(100)-oriented CuZn2GaTe4 surface (I-4); r²SCAN; surface energy per unit area: 0.60 J m-2
Ba4GeSi (P4/mmm); r²SCAN; rigidity modulus: 12 GPa; tensile modulus: 30 GPa